Crystal	Space group	Theory	Calculated bandgap energy [eV]
Na2Li2ZrO4	C2/m	PBEsol	3.50